DFT results

cubic boron nitride, nitrogen monovacancy paired with carbon substituting for nitrogen, charge state 0, Cs symmetry
functional: r²SCAN
⟨d(C–B)⟩ over 3 B neighbors of the defect C: 1.537 angstrom
net integrated spin magnetization: 0 μ_B